Computed values

r2SCAN gives tetragonal AuZn in I4₁/amd, tetragonal a distance between the nearest gold and zinc atoms of 2.70 Å.